{"formula": "Ti3Se2S4", "sg": "#12", "xc": "r2SCAN+D4", "remark": "only rough, in a semimetal", "ratio of the two largest principal plasma energies (smaller/larger)": 0.93}
{"formula": "Zr5Al3C", "sg": "P63/mcm", "xc": "r²SCAN", "ratio of the two largest principal plasma energies (smaller/larger)": 0.39, "α_sol (flat surface) [%]": 44, "visible light transmission (VLT) at 10 nm film thickness [%]": 24, "negative of the ratio of the real to the imaginary part of the permittivity at 633 nm": 0.05, "633 nm reflectivity [%]": 54, "633 nm reflectivity contrast between light polarizations [points]": 6}
{"formula": "BaLa2O2", "sg": "I4/mmm", "xc": "r²SCAN", "remark": "only rough, in a semimetal", "ratio of the two largest principal plasma energies (smaller/larger)": 0.96}
{"formula": "Ti4SiN3", "sg": "#194", "xc": "r²SCAN", "ratio of the two largest principal plasma energies (smaller/larger)": 1, "α_sol (flat surface) [%]": 35, "visible light transmission (VLT) at 10 nm film thickness [%]": 23, "negative of the ratio of the real to the imaginary part of the permittivity at 532 nm": 1.046, "532 nm reflectivity [%]": 71, "532 nm reflectivity contrast between light polarizations [points]": 9}
{"formula": "Hf9W4Se", "sg": "#194", "xc": "r²SCAN", "ratio of the two largest principal plasma energies (smaller/larger)": 0.93, "α_sol (flat surface) [%]": 45, "visible light transmission (VLT) at 200 nm film thickness [%]": 0.00, "negative of the ratio of the real to the imaginary part of the permittivity at 555 nm": 0.00, "555 nm reflectivity [%]": 54, "555 nm reflectivity contrast between light polarizations [points]": 0}
{"formula": "La2CF", "sg": "R-3m", "xc": "r²SCAN", "ratio of the two largest principal plasma energies (smaller/larger)": 1, "α_sol (flat surface) [%]": 59, "visible light transmission (VLT) at 10 nm film thickness [%]": 62, "negative of the ratio of the real to the imaginary part of the permittivity at 633 nm": 0.00, "633 nm reflectivity [%]": 21, "633 nm reflectivity contrast between light polarizations [points]": 3}
{"formula": "La4ZrN4", "sg": "#166", "xc": "r²SCAN", "ratio of the two largest principal plasma energies (smaller/larger)": 1, "α_sol (flat surface) [%]": 49, "visible light transmission (VLT) at 10 nm film thickness [%]": 74, "negative of the ratio of the real to the imaginary part of the permittivity at 633 nm": 0.27, "633 nm reflectivity [%]": 34, "633 nm reflectivity contrast between light polarizations [points]": 22}
{"formula": "Ca2Rh3Ga", "sg": "R-3m", "xc": "r²SCAN", "ratio of the two largest principal plasma energies (smaller/larger)": 0.84, "α_sol (flat surface) [%]": 37, "visible light transmission (VLT) at 200 nm film thickness [%]": 0.00, "negative of the ratio of the real to the imaginary part of the permittivity at 555 nm": 0.47, "555 nm reflectivity [%]": 64, "555 nm reflectivity contrast between light polarizations [points]": 2}
{"formula": "Ag13Cd3", "sg": "#38", "xc": "r2SCAN+D4", "ratio of the two largest principal plasma energies (smaller/larger)": 0.97, "α_sol (flat surface) [%]": 10}
{"formula": "Mn3C (trimanganese carbide)", "sg": "#62", "xc": "r²SCAN", "ratio of the two largest principal plasma energies (smaller/larger)": 0.96, "α_sol (flat surface) [%]": 44, "visible light transmission (VLT) at 200 nm film thickness [%]": 0.00, "negative of the ratio of the real to the imaginary part of the permittivity at 555 nm": 0.00, "555 nm reflectivity [%]": 53, "555 nm reflectivity contrast between light polarizations [points]": 7}
{"formula": "Tm2Ta2C3", "sg": "C2/m", "xc": "r²SCAN", "ratio of the two largest principal plasma energies (smaller/larger)": 0.70, "α_sol (flat surface) [%]": 53, "visible light transmission (VLT) at 200 nm film thickness [%]": 0.00, "negative of the ratio of the real to the imaginary part of the permittivity at 555 nm": 0.00, "555 nm reflectivity [%]": 43, "555 nm reflectivity contrast between light polarizations [points]": 4}
{"formula": "Bi3Se4", "sg": "#166", "xc": "r²SCAN", "ratio of the two largest principal plasma energies (smaller/larger)": 1, "α_sol (flat surface) [%]": 48, "visible light transmission (VLT) at 10 nm film thickness [%]": 13, "negative of the ratio of the real to the imaginary part of the permittivity at 633 nm": 0.00, "633 nm reflectivity [%]": 49, "633 nm reflectivity contrast between light polarizations [points]": 6}
{"formula": "Sb8Te3", "sg": "#166", "xc": "r2SCAN+rVV10", "remark": "only rough, in a semimetal", "ratio of the two largest principal plasma energies (smaller/larger)": 1}
{"formula": "Ru5Si3", "sg": "#55", "xc": "r²SCAN", "ratio of the two largest principal plasma energies (smaller/larger)": 0.62, "α_sol (flat surface) [%]": 41, "visible light transmission (VLT) at 10 nm film thickness [%]": 18, "negative of the ratio of the real to the imaginary part of the permittivity at 633 nm": 0.00, "633 nm reflectivity [%]": 56, "633 nm reflectivity contrast between light polarizations [points]": 5}
{"formula": "Y2Fe2Si2B", "sg": "#12", "xc": "r²SCAN", "ratio of the two largest principal plasma energies (smaller/larger)": 0.77, "α_sol (flat surface) [%]": 51, "visible light transmission (VLT) at 200 nm film thickness [%]": 0.00, "negative of the ratio of the real to the imaginary part of the permittivity at 555 nm": 0.00, "555 nm reflectivity [%]": 47, "555 nm reflectivity contrast between light polarizations [points]": 6}
{"formula": "β-molybdenum monoboride", "sg": "#63", "xc": "r²SCAN", "ratio of the two largest principal plasma energies (smaller/larger)": 0.88, "α_sol (flat surface) [%]": 35, "visible light transmission (VLT) at 10 nm film thickness [%]": 23.5, "negative of the ratio of the real to the imaginary part of the permittivity at 555 nm": 0.18, "555 nm reflectivity [%]": 56, "555 nm reflectivity contrast between light polarizations [points]": 13}
{"formula": "VO2(B)", "sg": "C2/m", "xc": "r²SCAN", "ratio of the two largest principal plasma energies (smaller/larger)": 0.34, "α_sol (flat surface) [%]": 73, "visible light transmission (VLT) at 10 nm film thickness [%]": 78, "negative of the ratio of the real to the imaginary part of the permittivity at 633 nm": 0.00, "633 nm reflectivity [%]": 19, "633 nm reflectivity contrast between light polarizations [points]": 27}
{"formula": "Pt5TlP", "sg": "#123", "xc": "r²SCAN", "ratio of the two largest principal plasma energies (smaller/larger)": 0.82, "α_sol (flat surface) [%]": 41, "visible light transmission (VLT) at 10 nm film thickness [%]": 16, "negative of the ratio of the real to the imaginary part of the permittivity at 633 nm": 0.00, "633 nm reflectivity [%]": 58, "633 nm reflectivity contrast between light polarizations [points]": 6}
{"formula": "SrYPd", "sg": "#14", "xc": "r²SCAN", "ratio of the two largest principal plasma energies (smaller/larger)": 0.84, "α_sol (flat surface) [%]": 44, "visible light transmission (VLT) at 10 nm film thickness [%]": 39, "negative of the ratio of the real to the imaginary part of the permittivity at 633 nm": 0.51, "633 nm reflectivity [%]": 60, "633 nm reflectivity contrast between light polarizations [points]": 6}
{"formula": "HgSn3SbP", "sg": "#11", "xc": "r2SCAN+rVV10", "ratio of the two largest principal plasma energies (smaller/larger)": 0.98, "α_sol (flat surface) [%]": 35, "visible light transmission (VLT) at 200 nm film thickness [%]": 0.00, "negative of the ratio of the real to the imaginary part of the permittivity at 555 nm": 0.32, "555 nm reflectivity [%]": 66, "555 nm reflectivity contrast between light polarizations [points]": 16}
{"formula": "Ag2ZnSnTe3Se", "sg": "#8", "case": "wavelength: 633, thickness: 10", "xc": "PBEsol", "remark": "only rough, in a semimetal", "ratio of the two largest principal plasma energies (smaller/larger)": 0.66}
{"formula": "BaSn2Bi", "sg": "#123", "xc": "r2SCAN+rVV10", "ratio of the two largest principal plasma energies (smaller/larger)": 0.82, "α_sol (flat surface) [%]": 23, "visible light transmission (VLT) at 10 nm film thickness [%]": 24, "negative of the ratio of the real to the imaginary part of the permittivity at 633 nm": 1.22, "633 nm reflectivity [%]": 78, "633 nm reflectivity contrast between light polarizations [points]": 1}
{"formula": "GaSnBi", "sg": "#62", "xc": "r2SCAN+rVV10", "ratio of the two largest principal plasma energies (smaller/larger)": 0.80, "α_sol (flat surface) [%]": 19, "visible light transmission (VLT) at 200 nm film thickness [%]": 0.00, "negative of the ratio of the real to the imaginary part of the permittivity at 555 nm": 1.21, "555 nm reflectivity [%]": 80, "555 nm reflectivity contrast between light polarizations [points]": 8}
{"formula": "CaPdBi2", "sg": "#129", "xc": "r²SCAN", "ratio of the two largest principal plasma energies (smaller/larger)": 1, "α_sol (flat surface) [%]": 31, "visible light transmission (VLT) at 10 nm film thickness [%]": 47, "negative of the ratio of the real to the imaginary part of the permittivity at 633 nm": 1.33, "633 nm reflectivity [%]": 72, "633 nm reflectivity contrast between light polarizations [points]": 31}
{"formula": "Ca2Al3Sn", "sg": "#166", "xc": "r²SCAN", "ratio of the two largest principal plasma energies (smaller/larger)": 0.97, "α_sol (flat surface) [%]": 35, "visible light transmission (VLT) at 200 nm film thickness [%]": 0.00, "negative of the ratio of the real to the imaginary part of the permittivity at 555 nm": 0.38, "555 nm reflectivity [%]": 58, "555 nm reflectivity contrast between light polarizations [points]": 13}
{"formula": "Pd2In", "sg": "#62", "xc": "r²SCAN", "ratio of the two largest principal plasma energies (smaller/larger)": 0.84, "α_sol (flat surface) [%]": 34, "visible light transmission (VLT) at 10 nm film thickness [%]": 33, "negative of the ratio of the real to the imaginary part of the permittivity at 633 nm": 0.66, "633 nm reflectivity [%]": 64, "633 nm reflectivity contrast between light polarizations [points]": 5}
{"formula": "1T-zirconium ditelluride", "xc": "r²SCAN", "ratio of the two largest principal plasma energies (smaller/larger)": 1, "α_sol (flat surface) [%]": 57, "visible light transmission (VLT) at 10 nm film thickness [%]": 56, "negative of the ratio of the real to the imaginary part of the permittivity at 633 nm": 0.16, "633 nm reflectivity [%]": 49, "633 nm reflectivity contrast between light polarizations [points]": 28}
{"formula": "MnPdGe", "sg": "#189", "xc": "r²SCAN", "ratio of the two largest principal plasma energies (smaller/larger)": 0.79, "α_sol (flat surface) [%]": 44, "visible light transmission (VLT) at 10 nm film thickness [%]": 26, "negative of the ratio of the real to the imaginary part of the permittivity at 633 nm": 0.03, "633 nm reflectivity [%]": 54, "633 nm reflectivity contrast between light polarizations [points]": 5}
{"formula": "HgGeS", "sg": "Pmmn", "xc": "r2SCAN+rVV10", "remark": "only rough, in a semimetal", "ratio of the two largest principal plasma energies (smaller/larger)": 0.80}
{"formula": "YNiGe2", "sg": "#63", "xc": "r2SCAN+rVV10", "ratio of the two largest principal plasma energies (smaller/larger)": 0.99, "α_sol (flat surface) [%]": 45, "visible light transmission (VLT) at 10 nm film thickness [%]": 28, "negative of the ratio of the real to the imaginary part of the permittivity at 633 nm": 0.00, "633 nm reflectivity [%]": 49, "633 nm reflectivity contrast between light polarizations [points]": 11}
{"formula": "Li3Ni4CoO8", "sg": "C2/m", "xc": "r²SCAN", "remark": "only rough, in a semimetal", "ratio of the two largest principal plasma energies (smaller/larger)": 0.96}
{"formula": "A15 V3Ge", "sg": "#223", "xc": "r²SCAN", "ratio of the two largest principal plasma energies (smaller/larger)": 1, "α_sol (flat surface) [%]": 38, "visible light transmission (VLT) at 10 nm film thickness [%]": 15, "negative of the ratio of the real to the imaginary part of the permittivity at 633 nm": 0.00, "633 nm reflectivity [%]": 60, "633 nm reflectivity contrast between light polarizations [points]": 0}